Calculations on warwickite MgScO4B with r²SCAN+U, scaled to measurement yield a Mn²⁺ luminescence energy from r2SCAN+U of 1.77 eV.
Calculations on SrCaS2O8 (space group No. 59) with r²SCAN+U, scaled to measurement yield a Mn²⁺ luminescence energy from r2SCAN+U of 2.56 eV.